Calculations on gaseous BBr3(py)⁺ (doublet, cation of: tribromo(pyridine)boron) with ωB97X-D3(BJ) yield a largest Br-B-N angle of 117 degrees.